DFT results

Calculations on Hf5ZrO3 in R3, No. 146 with SCAN yield a density of states within about 0.2 eV of the Fermi energy of 0.225 states/eV per atom. With HSE06 hybrid DFT, we obtain for TiV2W in Immm a density of states within about 0.2 eV of the Fermi energy of 0.958 states/eV per atom and a ⟨vF⟩ of 3.957 10⁵ m/s. Calculations on La3LuCo4Sn2 in Amm2 with SOGGA yield a density of states within about 0.2 eV of the Fermi energy of 0.903 states/eV per atom, a spin polarization around the Fermi energy of -10.52 % and a maximum spin magnetic moment on a single atom of 0.554 μ_B. With MS0, we obtain for CaAu2Sn7 in I4/mmm, No. 139 (uniaxial strain ∥ [001]: +2.25%, transverse dimensions constant) a density of states within about 0.2 eV of the Fermi energy of 0.411 states/eV per atom. Calculations on Ag7Sn in Fmmm with r2SCAN+SOC yield a density of states within about 0.2 eV of the Fermi energy of 0.231 states/eV per atom. Calculations on Hg2PbSiAs4 in I-42m, No. 121 with optB88-vdW yield a density of states within about 0.2 eV of the Fermi energy of 0.246 states/eV per atom. With r2SCAN meta-GGA, we obtain for FeNi4In5 in P4/mmm, No. 123 a density of states within about 0.2 eV of the Fermi energy of 0.478 states/eV per atom, a spin polarization around the Fermi energy of -22.01 % and a maximum spin magnetic moment on a single atom of 2.519 μ_B. With DFT (PBEsol), we obtain for FePt2Cd in P4/mmm, No. 123 a density of states within about 0.2 eV of the Fermi energy of 0.597 states/eV per atom, a ⟨vF⟩ of 4.883 10⁵ m/s, a spin polarization around the Fermi energy of -48.55 %, a GH of 72.07 GPa, a VRH Young's modulus of 192.2 GPa and an elastic stiffness c11 of 305.4 GPa. With HSE06 hybrid DFT, we obtain for BaZnSi in P63/mmc a density of states within about 0.2 eV of the Fermi energy of 0.141 states/eV per atom. Calculations on TiCuAl2 in P4/mmm, No. 123 with TPSS yield a density of states within about 0.2 eV of the Fermi energy of 0.519 states/eV per atom and a ⟨vF⟩ of 4.224 10⁵ m/s. With DFT (PBEsol), we obtain for RhPd4Zn5 in P4/mmm, No. 123 (+1% [001] uniaxial strain) a density of states within about 0.2 eV of the Fermi energy of 0.283 states/eV per atom, an E_strain of 0.576 meV atom⁻¹ and a σ (uniaxial, tension positive) of 1.309 GPa. Calculations on SrZn3Ga in I4mm, No. 107 (ε_biax = +1.5% in the (110) plane) with DFT (PBEsol) yield a density of states within about 0.2 eV of the Fermi energy of 0.455 states/eV per atom, an E_strain of 2.361 meV atom⁻¹ and a mean biaxial stress (tension positive) of 1.443 GPa. Calculations on Hg2Sn2STe3 in Pmmm (on the lattice of Pb2Sn2STe3) with r2SCAN meta-GGA yield a density of states within about 0.2 eV of the Fermi energy of 0.374 states/eV per atom. Calculations on Li7Cu in Fm-3m, No. 225 with BEEF-vdW yield a density of states within about 0.2 eV of the Fermi energy of 0.438 states/eV per atom. Calculations on Hf2PtGe in P2_1/m, No. 11 (lattice fixed to that of Hf2CoGe) with vdW-DF3-opt1 yield a density of states within about 0.2 eV of the Fermi energy of 0.612 states/eV per atom. Calculations on Nb2MoS2Se4 in P3m1, No. 156 (+2.4% [11-20] uniaxial strain) with MS-PBEl yield a density of states within about 0.2 eV of the Fermi energy of 0.570 states/eV per atom. Calculations on ordered TiS1.5Te0.5 in P3m1, No. 156 (at 4 GPa) with rVV10 yield a density of states within about 0.2 eV of the Fermi energy of 0.384 states/eV per atom. Calculations on Mg2Cu in Fm-3m, No. 225 with rSCAN yield a density of states within about 0.2 eV of the Fermi energy of 0.447 states/eV per atom and a ⟨vF⟩ of 9.945 10⁵ m/s. Calculations on Ag4SnSb in P4mm, No. 99 with DFT (PBEsol) yield a density of states within about 0.2 eV of the Fermi energy of 0.284 states/eV per atom, a GH of 14.00 GPa, a VRH Young's modulus of 39.91 GPa, an elastic stiffness c11 of 110.2 GPa, an elastic stiffness c12 of 73.19 GPa and an elastic stiffness c13 of 72.98 GPa. Calculations on AuSnBi in I4mm, No. 107 with rev-vdW-DF2 yield a density of states within about 0.2 eV of the Fermi energy of 0.386 states/eV per atom and a ⟨vF⟩ of 8.966 10⁵ m/s. With r2SCAN meta-GGA, we obtain for AsS2 in P-3m1, No. 164 a density of states within about 0.2 eV of the Fermi energy of 0.479 states/eV per atom. With HSE06 hybrid DFT, we obtain for Au2Ag2Sn3 in Amm2, No. 38 a density of states within about 0.2 eV of the Fermi energy of 0.297 states/eV per atom. Calculations on Sr3Zn in P4/mmm, No. 123 (ε_biax = +3% in the (001) plane) with HSE06 hybrid DFT yield a density of states within about 0.2 eV of the Fermi energy of 0.646 states/eV per atom and a ⟨vF⟩ of 5.240 10⁵ m/s. With optB88-vdW, we obtain for SrPdCuAsSb in P4/nmm (remark: doubtful) a density of states within about 0.2 eV of the Fermi energy of 0.408 states/eV per atom.